Compound; Symmetry; Functional; Formation enthalpy [eV atom⁻¹]
CsSn15Te15I; P1; r2SCAN meta-GGA; -0.31
Ta2SbSe2; #11; r2SCAN+D3; -0.64